Calculated properties

Crystal & Space group & Case & Method & Remark & Result & experiment \\
\hline
BaMgAsH & P4/nmm & - & HSE & - & cell length a 4.402 angstrom; lattice parameter c 9.518 angstrom; mass per unit volume 4.278 g/cm3; average nearest-neighbour interatomic distance 2.672 angstrom; shortest interatomic contact 2.659 angstrom & - \\
(100)-oriented Fe4YbGe2 surface & #136 & 10.6 Å thick & HSE & - & density of states N(E) averaged over approximately EF ± 0.2 eV 0.449 states/eV per atom; spin polarization near EF -25.59 %; maximum local spin moment 2.943 μ_B & - \\
VP4 & C2/m & (001) surface, 9.8 Å film & r²SCAN-L & doubtful: it includes the strain energy of another functional's geometry & surface energy γ 1.29 J/m² & - \\
PbSnLa2Cs2F12 & #143 & - & HSE & doubtful: it includes the strain energy of another functional's geometry & energy of mixing ΔE_mix (reference states: CsLaPbF6 and CsLaSnF6, both in space group P321) 0.423 meV atom⁻¹ & - \\
Bi2Ca4AsPO12 & #8 & - & r²SCAN+D4 & doubtful & mh* (harmonic average over directions) 7.034 m0 & - \\
(10-11)-oriented Sn3Pt2 surface & #167 & 8.3 Å thick & r²SCAN & - & surface energy γ 1.00 J/m² & - \\
(100)-oriented ordered In0.8Ga0.2P0.8As0.2 surface & #119 & 4.1 Å thick & PBEsol+D3 & - & IP 5.15 eV & - \\
hexagonal WSi2 & - & Be substitutional on Si (Be_Si), sublattice concentration 1/18 & HSE & - & calculated maximum gap around the Fermi energy 0.258 eV; calculated E_LUMO − E_HOMO 0.000 eV & WSi2 (hexagonal, P6222): band gap = 0.4 eV (film, from temperature dependence of resistivity, resistivity versus temperature) \\
Co2Zr3Mg & #123 & - & GGA-PBEsol & - & cell length a 3.051 angstrom; lattice parameter c 11.57 angstrom; mass per unit volume 6.414 g/cm3; average nearest-neighbour interatomic distance 2.754 angstrom; shortest interatomic contact 2.675 angstrom & - \\
Sn4CuCo & #166 & - & r²SCAN+rVV10 & - & volume 20.3 Å³ per atom & - \\
Bi2Sn2Ca & #63 & neutral Bi self-interstitial (Bi_i), 30-atom host supercell & GGA-PBEsol & - & density of states N(E) averaged over approximately EF ± 0.4 eV 0.519 states/eV per atom & - \\
RbSrSb & P4/nmm & (100) surface, 8.4 Å film & TM & - & calculated lowest direct bandgap 0.746 eV & - \\
Rh5Pd3Mo & #44 & - & HSE & doubtful: it includes the strain energy of another functional's geometry & energy of mixing ΔE_mix (reference states: MoPd8 and MoRh8, both in space group I4/mmm) 69.65 meV atom⁻¹ & - \\
KNaSmNbO5 & P4/nmm & (100) surface, 5.6 Å film & MACE-MPA-0 (machine-learned potential) & - & surface energy γ 0.71 J/m² & - \\
(100)-oriented Al4RhRu3 surface & #139 & 4.2 Å thick & r²SCAN+D3(BJ) & - & calculated energy gap 0.00 eV & - \\
MoYN3 & #40 & - & GGA-PBEsol & - & lowest zone-center optical phonon frequency (negative if imaginary) 74.50 cm-1 & - \\
(101)-oriented Co5Fe surface & #123 & 14.3 Å thick & HSE & doubtful: it includes the strain energy of another functional's geometry & surface energy γ 2.28 J/m² & - \\
Pd2Ni5 & R-3m & - & GGA-PBEsol & - & cell length a 2.579 angstrom; lattice parameter c 43.00 angstrom & - \\
LiLuTe2 & P-3m1 & - & PET-MAD-S 1.6 (machine-learned potential) & - & E_f -1.47 eV/atom & - \\
Na4LiI5 & R-3m & neutral I vacancy (site 3 of 3), 30-atom cell & r²SCAN & - & net spin magnetization integrated over the cell 1 μ_B; maximum local spin moment 0.043 μ_B & - \\
HgAg2SiSe4 & #121 & - & HSE & - & cell length a 5.849 angstrom; lattice parameter c 12.17 angstrom; mass per unit volume 6.063 g/cm3; average nearest-neighbour interatomic distance 2.434 angstrom; shortest interatomic contact 2.291 angstrom & - \\
Pt2Sn2TiSe10 & - & 2D sheet & HSE & - & IP 6.13 eV & - \\
Cs2TlTiCl6 & R-3 & neutral Cs vacancy, 30-atom cell & r²SCAN & - & net spin magnetization integrated over the cell 2 μ_B & - \\
(001)-oriented Fe2GeO5 surface & #63 & 14.2 Å thick & r²SCAN & doubtful & work function 6.43 eV & - \\